According to DFT-PBEsol, Sr2CuO3 (space group Immm) (+1.5% uniaxial strain along [010]) has a density of states within about 0.2 eV of the Fermi level of 0.117 states/eV per atom, an energy relative to the unstrained cell of 1.814 meV/atom and a uniaxial stress, positive in tension of 2.667 GPa.

According to DFT-PBEsol, AgAl<sub>6</sub>CoCu<sub>2</sub> (space group P3m1) has a density of states within about 0.2 eV of the Fermi level of 0.204 states/eV per atom.

At the PW91 level, a sheet of NbOTe shows a density of states within about 0.2 eV of the Fermi level of 1.061 states/eV per atom.

At the DFT-r2SCAN level, C<sub>3</sub>MoSi<sub>2</sub> (space group Imm2) (-0.75% uniaxial strain along [100]) shows a density of states within about 0.2 eV of the Fermi level of 0.366 states/eV per atom.

At the DFT (LDA) level, LuCu5 (space group F-43m) (+1% biaxial strain in the (001) plane) shows a density of states within about 0.2 eV of the Fermi level of 0.536 states/eV per atom.

According to DFT-PBEsol, Fe<sub>2</sub>Ni<sub>3</sub>Pt<sub>3</sub> (space group P4mm) (+1% uniaxial strain along [001]) (remark: doubtful) has a density of states within about 0.2 eV of the Fermi level of 1.700 states/eV per atom, a spin polarisation near the Fermi level of -26.76 %, an energy relative to the unstrained cell of 147.9 meV/atom and a uniaxial stress, positive in tension of 7.319 GPa.

According to DFT-PBEsol, fcc Pt has a density of states within about 0.2 eV of the Fermi level of 1.791 states/eV per atom, a mean Fermi velocity of 4.319 10⁵ m/s, a shear modulus (Hill average) of 67.43 GPa, a Young's modulus (Hill average) of 187.8 GPa, an elastic constant C11 of 360.5 GPa and an elastic constant C12 of 255.3 GPa. When it is measured, the shear modulus is 61 GPa (fcc, commercial purity), the Young's modulus is 171 GPa (298 K, commercially pure), the C11 is 346.7 GPa (fcc, 298 K) and the C12 is 250 GPa (single crystal).

According to DFT-PBE, Ca<sub>2</sub>FeO<sub>6</sub>Ta (space group P4/mmm) (remark: doubtful: the average over energy may be far from the value at the Fermi level itself, and can even change the other way) has a density of states within about 0.2 eV of the Fermi level of 0.286 states/eV per atom and a spin polarisation near the Fermi level of -48.09 %.

At the DFT-PBEsol level, CGeNbTi (space group R3m) shows a density of states within about 0.2 eV of the Fermi level of 0.567 states/eV per atom and a mean Fermi velocity of 4.325 10⁵ m/s.

According to DFT-r2SCAN, Fe<sub>2</sub>Th (space group Fd-3m) (at 9 GPa) has a density of states within about 0.2 eV of the Fermi level of 1.045 states/eV per atom, a spin polarisation near the Fermi level of -46.81 % and a largest spin moment on one atom of 2.316 μB.

At the DFT-PBEsol level, ordered Hf<sub>0.5</sub>Ti<sub>0.5</sub>N (space group P4/mmm) (-1% biaxial strain in the (100) plane) shows a density of states within about 0.2 eV of the Fermi level of 0.383 states/eV per atom, a mean Fermi velocity of 7.806 10⁵ m/s, an energy relative to the unstrained cell of 4.069 meV/atom and a mean in-plane stress, positive in tension of -6.245 GPa.

According to DFT-PBEsol, Hg<sub>4</sub>Pt (space group Im-3m) has a density of states within about 0.2 eV of the Fermi level of 0.203 states/eV per atom.

According to AM05, AlB2-type HfB2 (space group P6/mmm) has a density of states within about 0.2 eV of the Fermi level of 0.098 states/eV per atom, a Drude plasma energy (mean over directions) of 4.762 eV, a Drude plasma energy (in the basal plane) of 4.856 eV, a Drude plasma energy (along c) of 4.569 eV, a resistivity times mean free path, ρλ (mean over directions) of 21.56 10⁻¹⁶ Ω m² and a resistivity times mean free path, ρλ (in the basal plane) of 20.73 10⁻¹⁶ Ω m².

According to DFT-r2SCAN, Ru<sub>2</sub>Sc<sub>3</sub> (space group P6<sub>3</sub>/m) (remark: doubtful) has a density of states within about 0.2 eV of the Fermi level of 0.448 states/eV per atom.

At the RPBE level, NiPtAsI (space group P3m1) (at 8 GPa) shows a density of states within about 0.2 eV of the Fermi level of 0.465 states/eV per atom and a mean Fermi velocity of 4.358 10⁵ m/s.

At the DFT-PBEsol level, CNTaTi (space group P4/mmm) (+3.6% shear strain between [001] and [100]) shows a density of states within about 0.2 eV of the Fermi level of 0.347 states/eV per atom and a mean Fermi velocity of 7.886 10⁵ m/s.

At the DFT-PBE level, Ga<sub>6</sub>GdNa (space group P4/mmm) (-3% biaxial strain in the (110) plane) shows a density of states within about 0.2 eV of the Fermi level of 0.473 states/eV per atom, a spin polarisation near the Fermi level of -6.88 %, a largest spin moment on one atom of 6.794 μB, an energy relative to the unstrained cell of 10.74 meV/atom and a mean in-plane stress, positive in tension of -2.934 GPa.

According to DFT-PBEsol, Co<sub>7</sub>Mn (space group P4/mmm) has a density of states within about 0.2 eV of the Fermi level of 1.480 states/eV per atom, a spin polarisation near the Fermi level of -20.96 % and a largest spin moment on one atom of 1.718 μB.

At the DFT (LDA) level, Ga<sub>2</sub>Nb (space group P6/mmm) shows a density of states within about 0.2 eV of the Fermi level of 0.487 states/eV per atom and a mean Fermi velocity of 4.738 10⁵ m/s.

According to DFT (LDA), IrNi (space group Cmmm) has a density of states within about 0.2 eV of the Fermi level of 1.810 states/eV per atom and a mean Fermi velocity of 2.920 10⁵ m/s.

According to WC, RhCu (space group Cmmm) (at 12 GPa) has a density of states within about 0.2 eV of the Fermi level of 1.190 states/eV per atom and a mean Fermi velocity of 3.626 10⁵ m/s.

At the r²SCAN+rVV10 level, LaFeTe3 (space group Pm-3m) shows a density of states within about 0.2 eV of the Fermi level of 1.190 states/eV per atom, a spin polarisation near the Fermi level of -64.04 % and a largest spin moment on one atom of 2.995 μB.

According to DFT-PBE, monoclinic NbWGeSi3 (space group Cm) has a density of states within about 0.2 eV of the Fermi level of 0.268 states/eV per atom.

At the DFT-PBE level, WVP2Cl2 (space group P-6m2) shows a density of states within about 0.2 eV of the Fermi level of 0.737 states/eV per atom.

According to DFT (LDA), a two-dimensional crystal of S<sub>4</sub>SnTa (+1.2% biaxial strain in its plane) has a density of states within about 0.2 eV of the Fermi level of 0.421 states/eV per atom and a mean in-plane stress, positive in tension of 0.969 N/m.

At the DFT-PBEsol level, TaW3 (space group Ama2) shows a density of states within about 0.2 eV of the Fermi level of 0.647 states/eV per atom.

At the revTPSS level, BiLaO<sub>6</sub>Ru<sub>2</sub> (space group R3) shows a density of states within about 0.2 eV of the Fermi level of 0.559 states/eV per atom, a spin polarisation near the Fermi level of -84.30 % and a largest spin moment on one atom of 0.858 μB.

At the vdW-DF-cx level, ordered Ta<sub>0.5</sub>Nb<sub>1.5</sub>CN (space group I4/mmm) (-1% biaxial strain in the (001) plane) shows a density of states within about 0.2 eV of the Fermi level of 0.409 states/eV per atom.

According to DFT-PBEsol, CCdSc<sub>3</sub> (space group Pm-3m) has a density of states within about 0.2 eV of the Fermi level of 1.289 states/eV per atom.

At the WC level, Br<sub>3</sub>Li<sub>2</sub> (space group R-3c) shows a density of states within about 0.2 eV of the Fermi level of 1.061 states/eV per atom.

According to optB88-vdW, NbTi3C2Si2 (space group Pmm2) (+1% biaxial strain in the (010) plane, other dimensions held) has a density of states within about 0.2 eV of the Fermi level of 0.722 states/eV per atom, an energy relative to the unstrained cell of 3.095 meV/atom and a mean in-plane stress, positive in tension of 3.184 GPa.

At the DFT-r2SCAN level, CsCl-type InPd shows a density of states within about 0.2 eV of the Fermi level of 0.315 states/eV per atom and a mean Fermi velocity of 11.05 10⁵ m/s.